Simulation summary

1. W (Im-3m), under a constant hydrostatic tension of 2 GPa, in shear on (112) along [-1-11], other stresses relaxed, stress and strain counted from the hydrostatic state: DFT-PBEsol Cauchy shear stress τ under 19.2% shear deformation 17.8 GPa, Cauchy shear stress τ under 21% shear deformation 17.1 GPa
2. AlN (aluminum nitride) (P63mc), wurtzite structure, in shear on (10-10) along [0001], other stresses relaxed: DFT-PBEsol Cauchy shear stress τ under 21% shear deformation 21.4 GPa, Cauchy shear stress τ under 24.5% shear deformation 23.9 GPa
3. Ge (Fd-3m), in shear on (111) along [11-2], other stresses relaxed: DFT-PBEsol Cauchy shear stress τ under 1.4% shear deformation 0.57 GPa, Cauchy shear stress τ under 3.5% shear deformation 1.36 GPa, Cauchy shear stress τ under 7% shear deformation 2.54 GPa, Cauchy shear stress τ under 10.5% shear deformation 3.47 GPa, Cauchy shear stress τ under 14% shear deformation 4.09 GPa, Cauchy shear stress τ under 17.5% shear deformation 4.48 GPa
4. Mo (Im-3m), under a constant hydrostatic pressure of 8 GPa, in shear on (112) along [-1-11], other stresses relaxed, stress and strain counted from the hydrostatic state: DFT-r2SCAN Cauchy shear stress τ under 19.2% shear deformation 17.6 GPa, Cauchy shear stress τ under 21% shear deformation 16.8 GPa
5. Si (Fd-3m), in shear on (110) along [001], other stresses relaxed: RPBE Cauchy shear stress τ under 1.4% shear deformation 1.04 GPa, Cauchy shear stress τ under 3.5% shear deformation 2.60 GPa, Cauchy shear stress τ under 7% shear deformation 5.20 GPa, Cauchy shear stress τ under 10.5% shear deformation 7.74 GPa, Cauchy shear stress τ under 14% shear deformation 10.2 GPa, Cauchy shear stress τ under 17.5% shear deformation 12.4 GPa
6. Au (Fm-3m), in shear on (001) along [110], other stresses relaxed: DFT-r2SCAN (remark: past the first instability in r2SCAN) Cauchy shear stress τ under 10.5% shear deformation 1.64 GPa, Cauchy shear stress τ under 12.2% shear deformation 1.70 GPa, Cauchy shear stress τ under 14% shear deformation 1.71 GPa, Cauchy shear stress τ under 15.8% shear deformation 1.66 GPa, Cauchy shear stress τ under 17.5% shear deformation 1.58 GPa
7. TiN (titanium nitride) (Fm-3m), in shear on (110) along [1-10], other stresses relaxed: DFT-r2SCAN (remark: past the first instability in r2SCAN) Cauchy shear stress τ under 14% shear deformation 27.8 GPa, Cauchy shear stress τ under 17.5% shear deformation 30.2 GPa, Cauchy shear stress τ under 21% shear deformation 30.6 GPa, Cauchy shear stress τ under 24.5% shear deformation 29.9 GPa
8. Ir (Fm-3m), under a constant hydrostatic pressure of 4 GPa, in shear on (111) along [11-2], other stresses relaxed, stress and strain counted from the hydrostatic state: RPBE Cauchy shear stress τ under 1.4% shear deformation 2.71 GPa, Cauchy shear stress τ under 3.5% shear deformation 6.62 GPa, Cauchy shear stress τ under 7% shear deformation 12.3 GPa, Cauchy shear stress τ under 10.5% shear deformation 16.6 GPa
9. GaAs (gallium arsenide) (F-43m), ordered alloy with boron at a site fraction x = 1/8 on the gallium sublattice, neutral Ga7BAs8 cell of symmetry F-43m, in shear on (111) along [11-2], other stresses relaxed: DFT-PBEsol Cauchy shear stress τ under 1.4% shear deformation 0.54 GPa, Cauchy shear stress τ under 3.5% shear deformation 1.29 GPa, Cauchy shear stress τ under 7% shear deformation 2.39 GPa, Cauchy shear stress τ under 10.5% shear deformation 3.33 GPa, Cauchy shear stress τ under 14% shear deformation 4.07 GPa, Cauchy shear stress τ under 17.5% shear deformation 4.61 GPa